Computed values

LAK on r²SCAN geometries gives an O atom (bonded to 1 In, 1 Ga and 1 Zn; 2.97 Å from the defect) at an O vacancy holding one H (charge -1; as H on metal; the missing O was bonded to 2 Ga and 2 Zn; nearest metals Zn at 2.0 Å, Ga at 2.0 Å, Zn at 2.0 Å, Ga at 2.4 Å and Zn at 3.3 Å) in amorphous InGaZnO4 (remark: such values missed their lab check; a learned potential made the glass; metals trap two of the electrons, and in HSE06 such forms are almost never as stable as charge +1) a ¹⁷O C_Q of 4.48 MHz.